{"formula": "Nb5Mo4", "sg": "I4/mmm", "xc": "SevenNet-l3i5 (machine-learned potential)", "volume [Å³/atom]": 17.1}
{"formula": "ScCo4Zn", "sg": "F-43m", "case": "substitutional aluminum on the zinc site (AlZn), site fraction 1/4", "xc": "PBEsol+DMFT", "largest lasting moment of a d shell in the paramagnet [μB]": 0.528, "largest instantaneous moment of a d shell [μB]": 1.508}
{"formula": "TiMoSi2C4", "sg": "P3m1", "xc": "DFT (r2SCAN)", "density of states within about 0.4 eV of the Fermi level [states/eV per atom]": 0.324}
{"formula": "YScIn2N4 (110) surface", "sg": "P4mm", "case": "7.0 Å thin film", "xc": "DFT (r2SCAN)", "ionization energy [eV]": 3.93}
{"formula": "TiTaC2", "sg": "I41/amd", "case": "Si substituting for C, 1 in 16", "xc": "DFT-PBEsol", "density of states within about 0.4 eV of the Fermi level [states/eV per atom]": 0.299}
{"formula": "WHfTiS6", "sg": "P312", "xc": "DFT-PBEsol", "formation energy [eV/atom]": -1.02}
{"formula": "K2MgSnTe4 (100) surface", "sg": "I-42m", "case": "4.3 Å thin film", "xc": "PET-OMat-S+D3(BJ) (machine-learned potential)", "surface energy [J/m2]": 0.31}
{"formula": "LiCaAlN2", "sg": "P2_1/c", "xc": "hybrid DFT (HSE06)", "lattice constant a [Å]": 5.741, "lattice constant b [Å]": 6.839, "lattice constant c [Å]": 5.777}
{"formula": "tungsten (W)", "sg": "Im-3m", "case": "antimony substitutional (SbW), site fraction 1/32", "xc": "AM05", "density of states within about 0.4 eV of the Fermi level [states/eV per atom]": 0.496}
{"formula": "ordered Ge0.4Si0.6 (001) surface", "sg": "C2/c", "case": "H-terminated 6.2 Å slab", "xc": "DFT-PBEsol", "computed smallest direct gap [eV]": 2.456}
{"formula": "MgAu6Zn5", "sg": "C2/m", "case": "neutral zinc vacancy (VZn) (site 1 of 3), relative to the pure elements, supercell of 24 atoms", "xc": "BEEF-vdW", "remark": "doubtful: it includes the strain energy of another functional's geometry", "formation energy [eV]": 0.14}
{"formula": "CaAuAs", "sg": "P-6m2", "case": "(11-20) surface, 10.8 Å film", "xc": "hybrid DFT (HSE06)", "computed band gap [eV]": 0.00}
{"formula": "silicon disulfide (SiS2)", "sg": "Pna2_1", "xc": "DFT-PBEsol", "formation energy [eV/atom]": -0.64, "experiment": "SiS2 (Ibam): formation enthalpy -250.6 kJ/mol (298 K)"}
{"formula": "Hf5In3 (110) surface", "sg": "P4/mmm", "case": "4.3 Å thin film", "xc": "BLYP", "work function [eV]": 3.34}
{"formula": "Sn2GeS2Se4", "sg": "C2/m", "case": "2D sheet, 1-layer slab", "xc": "HISS", "computed smallest direct gap [eV]": 1.415}
{"formula": "Pd3NiSe4", "sg": "P4_2/m", "xc": "v2-sregTM", "remark": "doubtful: the average over energy may be far from the value at the Fermi level itself, and can even change the other way", "density of states within about 0.4 eV of the Fermi level [states/eV per atom]": 0.574}
{"formula": "CaTlBr3", "sg": "P21/m", "case": "sheet, 1 layer", "xc": "DFT (r2SCAN)", "electron affinity [eV]": 2.41}
{"formula": "Au2SnSb (11-20) surface", "sg": "R3m", "case": "8.3 Å thin film", "xc": "vdW-DF-cx", "remark": "doubtful: it includes the strain energy of another functional's geometry", "surface energy [J/m2]": 0.63}
{"formula": "La2CdZnSbPO2", "sg": "I212121", "xc": "hybrid DFT (HSE06)", "remark": "doubtful: it includes the strain energy of another functional's geometry", "energy of mixing from La2CdZnSb2O2 and La2CdZnP2O2 in the P-4m2 structure [meV/atom]": 18.76}
{"formula": "Ca2Fe2Ge2N", "sg": "C2/m", "xc": "SevenNet-l3i5 (machine-learned potential)", "lowest optical phonon at the zone centre (negative if imaginary) [cm⁻¹]": 91.69}
{"formula": "Hf3TiCrN4", "sg": "Cm", "xc": "HSE03", "remark": "doubtful: it includes the strain energy of another functional's geometry", "energy of mixing from Ti4CrN4 and Hf4CrN4 in the I4/m structure [meV/atom]": 16.32}
{"formula": "K3ZrNb2O9", "sg": "P-3m1", "case": "substitutional antimony on the niobium site (SbNb), site fraction 1/6", "xc": "hybrid DFT (HSE06)", "density of states within about 0.4 eV of the Fermi level [states/eV per atom]": 0.333}
{"formula": "SrPt2In2", "sg": "P2_1/m", "xc": "SOGGA11", "density of states within about 0.4 eV of the Fermi level [states/eV per atom]": 0.466}
{"formula": "ordered Ga0.5Al0.5Se", "case": "substitutional bismuth on the selenium site (BiSe) (next to 3 Ga) in a sheet, x_Bi = 25%", "xc": "DFT-PBEsol", "computed gap between filled and empty levels [eV]": 0.000}
{"formula": "BaPdSi3 (100) surface", "sg": "I4mm", "case": "6.6 Å thin film", "xc": "DFT (r2SCAN)", "density of states within about 0.2 eV of the Fermi level [states/eV per atom]": 0.530}
{"formula": "ordered Sr0.25Ca0.75Mg", "sg": "P4/mmm", "case": "substitutional zirconium on the calcium site (ZrCa) (site 1 of 3), x_Zr = 8.33%", "xc": "hybrid DFT (HSE06)", "density of states within about 0.4 eV of the Fermi level [states/eV per atom]": 0.668}
{"formula": "MgCu2Se2", "case": "film with its surfaces parallel to the (11-20) planes, ≈8-Å-thick layer with the outermost Se substituted by Te, indices in the ordered crystal's lattice basis", "xc": "HSE12", "computed smallest direct gap [eV]": 1.816}
{"formula": "CrB-type HfAl", "sg": "Cmcm", "case": "(110) surface, 12.3 Å film", "xc": "PET-OMat-S (machine-learned potential)", "surface energy [J/m2]": 1.94}
{"formula": "lithium azide (LiN3)", "sg": "R-3m", "case": "(11-20) surface, 8.1 Å thin film", "xc": "DFT-PBEsol", "electron affinity [eV]": 2.43}
{"formula": "ordered Ga0.2Al0.8N (100) surface", "sg": "I-4", "case": "13.9 Å thin film", "xc": "DFT (r2SCAN)", "electron affinity [eV]": 4.73}
{"formula": "TaReSi", "sg": "P31m", "case": "substitutional vanadium on the tantalum site, site fraction 1/9", "xc": "r2SCAN+SOC", "density of states within about 0.4 eV of the Fermi level [states/eV per atom]": 0.555}
{"formula": "Ag4Zn (001) surface", "sg": "C2/m", "case": "9.0 Å thin film", "xc": "r2SCAN+SOC", "remark": "doubtful: it includes the strain energy of another functional's geometry", "surface energy [J/m2]": 1.13}